MnIr7 in I4/mmm, neutral Ir vacancy (site 3 of 3), 32-atom cell, Ir-rich / r²SCAN+rVV10 (remark: doubtful: it includes the strain energy of another functional's geometry) / energy of formation: 2.10 eV
ordered In<sub>0.5</sub>Ga<sub>0.5</sub>S<sub>0.5</sub>Te<sub>0.5</sub> in R3m, #160 / rVV10 / hole eff. mass (directional harmonic avg.): 0.208 m_e / G<sub>VRH</sub>: 14.47 GPa / isotropic Young's modulus in the Voigt–Reuss–Hill (VRH) scheme: 37.16 GPa / elastic modulus C<sub>11</sub>: 65.50 GPa / elastic modulus C<sub>12</sub>: 20.29 GPa